Simulation summary

| crystal | symmetry | functional | mass density [g/cc] | energy relative to competing phases [meV atom⁻¹] | cohesive energy of the solid [eV/atom] |
|---|---|---|---|---|---|
| B44C3 | P1 | DFT (r2SCAN) | 2.50 | 62 | 6.27 |